Calculated properties

1T-MoS₂
functional: r2SCAN+D4
exfoliation energy per unit area: 22.7 meV/Å²

Mn₁₅Co₂₁Zn₂ intermetallic [P1̄, no. 2], (1 1̄ 0) facet
functional: r²SCAN
E_vac − E_F: 4.12 eV

Sr₃BSbN₂ [Pnma, no. 62]
functional: HSE06
theoretical E_gap: 2.18 eV

TaCoB [Pnma], (210) surface
functional: r²SCAN
E_surf: 3.08 J m⁻²

Mg₃Pt₅Be intermetallic [P6̄2m, no. 189]
functional: r²SCAN
bulk modulus K: 156 GPa

TlNiO₃ (thallium nickel oxide) [Pnma, no. 62], (1 2 1) facet, slab: large
functional: RPBE
DFT-RPBE adsorption energy E_ads of O: 2.93 eV

NaSr₁₅Ir₈Ta₈O₄₈ [P1, no. 1], neutral O vacancy
functional: r²SCAN
net moment change per monovacancy (ΔM_vac): 0.00 Bohr magnetons

LiTaWO₆ (lithium tantalum tungsten oxide) [R3, no. 146]
functional: r²SCAN
theoretical E_gap: 3.45 eV

Ba₂O (barium oxide) [Pa3̄, no. 205]
functional: r²SCAN
magnetic moment: 0.00 μB per atom

CsSc₄FeOsTe₂ [P4/mmm, no. 123]
functional: r²SCAN
volume per atom: 27.0 Å³/atom

ErRh₃Si₂ (erbium rhodium silicide) [Imma, no. 74]
functional: r²SCAN
enthalpy of formation: -1.14 eV atom⁻¹

Eu₂Pd₃Ag₁₄ intermetallic [R3̄m, no. 166]
functional: r²SCAN
volume per atom: 19.2 Å³/atom

CuBe₄AlO₆ (copper beryllium aluminum oxide) [P6₃/mmc, no. 194]
functional: r2SCAN+U
theoretical density: 3.95 g/cm^3
decomposition energy (negative if stable): 9 meV per atom

ordered MgSe₀.₇₅S₀.₂₅ [P6̄m2, no. 187], (112̄0) facet
functional: r2SCAN+rVV10
E_surf: 0.80 J m⁻²

ordered LiMg₀.₂₅Zn₂.₇₅In₅Te₂Se₉ [C2, no. 5]
functional: HSE06
theoretical direct gap E_g^dir: 1.75 eV

MgBeTe₂ (magnesium beryllium telluride) [I4̄2d, no. 122]
functional: r²SCAN
volume per atom: 27.8 Å³/atom